HSE run on InAs, interstitial F atom (Fᵢ) (remark: a lower state may be missing; a charge may not be stable; a further charge may be stable; this method missed its lab check) finished: upper limit of the stable charge-state range = 1 e, q_min (lowest stable charge state) = -1 e
r²SCAN+rVV10 with HSE06 band edges run on monoclinic As2Se3 (P21/c), Sn on Se's site, on the 4e site with 2 As neighbours at a mean 2.41 Å finished: upper limit of the stable charge-state range = 2 e
DD-RSH-CAM run on MgO, interstitial Li atom (Liᵢ) (remark: a lower state may be missing; this method missed its lab check) finished: upper limit of the stable charge-state range = 1 e, q_min (lowest stable charge state) = 0.00 e
HSE run on Ta₃N₅ (Cmcm), Si incorporated on the Ta sublattice (Si(Ta)), 8f Wyckoff site, 6 N neighbours, mean distance 2.09 Å (remark: a further charge may be stable; not checked against measurements) finished: upper limit of the stable charge-state range = 3 e, q_min (lowest stable charge state) = -1 e
HSE run on 2H-WSe₂, interstitial Si atom (Siᵢ) (remark: a lower state may be missing; a further charge may be stable; this method missed its lab check) finished: upper limit of the stable charge-state range = 2 e, q_min (lowest stable charge state) = -2 e
r²SCAN with HSE06 band edges run on zinc-blende BP (F-43m), interstitial F (remark: a lower state may be missing) finished: upper limit of the stable charge-state range = 1 e, q_min (lowest stable charge state) = -1 e
DD-RSH-CAM run on α-Al2O3 (R-3c), P on Al's site (remark: a further charge may be stable) finished: upper limit of the stable charge-state range = 2 e, q_min (lowest stable charge state) = -4 e
DD-RSH-CAM run on GaAs, Bi incorporated on the Ga sublattice (Bi(Ga)) finished: upper limit of the stable charge-state range = 2 e, q_min (lowest stable charge state) = 0.00 e